DFT results

rVV10 predicts that As4 Ba3 Bi1 [Immm] (+0.75% uniaxial deformation along [001]) has a cell volume per atom of 35 A^3/atom.

rVV10 gives C5H4N2O3S2 [P-1] (under an applied pressure of 1 GPa) (remark: without LO-TO splitting) a highest-frequency Γ mode without LO–TO splitting of 3412 cm^-1.

TPSS gives Ga3 Sn1 Sr2 Zn4 [P-4m2] (under an applied pressure of 6 GPa) a calculated band gap of 0.0 eV.

HSE06 hybrid DFT gives Cd3 S4 Se2 Sn3 [C2/m] a calculated lowest direct band-gap energy E_dir of 1.042 eV.

MACE-MPA-0 (machine-learned potential) predicts that ordered NbV3Si0.5Ge1.5 [C2] (remark: without LO-TO splitting) has a highest-frequency Γ mode without LO–TO splitting of 338 cm^-1.

DFT (PBEsol) gives BaSrAg2Sb2 [P-3m1] a cell volume per atom of 29 A^3/atom.

PET-OMat-S (machine-learned potential) gives Ni4 Pt5 Ti1 [P4/mmm] a wavenumber of the lowest-lying optical phonon at the Brillouin zone centre (negative if imaginary) of 44.01 cm^-1.

rev-vdW-DF2 gives Pd3 Sb2 Sn3 [R-3m] a calculated band gap of 0.0 eV.

r2SCAN meta-GGA gives Ga2Al3O8 [C2/m] (-1% uniaxial strain along [100]) a cell volume per atom of 10 A^3/atom.

Stillinger-Weber (force field) gives HgZn3S4 [R3m] a cell volume per atom of 21 A^3/atom.

SCAN predicts that vanadium digermanide [P6222] has a N(E) within ~0.2 eV of E_F of 0.622 states/eV per atom.

PBEsol+SOC gives hexagonal tricobalt nitride (FM ordering) a N(E) within ~0.2 eV of E_F of 1.236 states/eV per atom, a maximum local spin moment of 0.939 μ_B and a magnitude of the largest atomic orbital magnetic moment of 0.033 μ_B.

DFT (PBEsol) gives Ru2Pt2Ni5 [C2/m] a crystallographic density D_x of 13.37 g/cm3, an avg. NN distance r_NN of 2.486 Å, an a-axis length of 13.31 Å, a lattice parameter b of 2.639 Å, a unit-cell edge length c of 6.875 Å and a β angle of the conventional unit cell of 114.4 degrees.

DFT-LDA gives Co1 Cu3 Pt2 [Pmmm] (+1.5% biaxial (001) strain at constant perpendicular cell length) (remark: doubtful) a magnetocrystalline anisotropy energy E_MCA (positive favors an easy axis) of 0.062 meV/atom and a magneto-crystalline anisotropy energy (MAE) per volume (positive values favour an easy axis) of 0.790 MJ/m³.

HSE12s gives Ni5BiIn9 [P31m] a N(E) within ~0.4 eV of E_F of 0.308 states/eV per atom.

r²SCAN+D3(BJ) predicts that ordered CuSn0.5Ge0.5O3 [Pmm2] ((001) plane strained biaxially by -1.5%) has an a-axis length of 3.031 Å, a lattice parameter b of 7.662 Å, a unit-cell edge length c of 5.016 Å, a crystallographic density D_x of 5.909 g/cm3, an avg. NN distance r_NN of 1.876 Å and a smallest first-neighbour distance of tin of 1.952 Å.

HSE06 hybrid DFT gives Ca6SbP5 [P31m] a calculated lowest direct band-gap energy E_dir of 1.660 eV.

HSE06 hybrid DFT gives Mg3TaO4 [Cmmm] (remark: doubtful: a missing or small moment may come from starting with too little spin, or none) a calculated band gap of 0.0 eV.

HSE06+D3 gives C6H10BrNO2 [P-1] a calculated band gap of 6.0 eV.

DFT (PBEsol) predicts that Al6 Co6 Ti1 [Immm] ((001) plane strained biaxially by -1%) has a N(E) within ~0.4 eV of E_F of 1.128 states/eV per atom, a spin polarization near E_F of -24.59 %, a maximum local spin moment of 0.366 μ_B, an elastic strain energy of 2.001 meV/atom and a mean in-plane stress σ_∥ (positive = tensile) of -2.927 GPa.

DFT (PBEsol) predicts that Al1 Au6 [R-3] (under an applied pressure of 5 GPa) has a N(E) within ~0.2 eV of E_F of 0.310 states/eV per atom.

DFT (PBEsol) gives Au1 In1 Sb4 Sn4 [P2] (under an applied pressure of 1.5 GPa) a d_max from Au to its first coordination shell of 2.914 Å and a volume change of -2.375 %.

DFT (PBEsol) gives ScInGa2S6 [Imm2] (remark: without LO-TO splitting) a highest-frequency Γ mode without LO–TO splitting of 427 cm^-1.

DFT (PBEsol) gives Fe1 Hf2 Mn3 [R-3m] ((10-10) plane strained biaxially by +1.5%) a cell volume per atom of 14 A^3/atom.